Computed values

r2SCAN predicts that Rb₂AgVSe₄ (#70) has an electronic permittivity by r2SCAN of 4.97.
r2SCAN predicts that InSbS3 (Cmc21) has an electronic permittivity by r2SCAN of 9.42.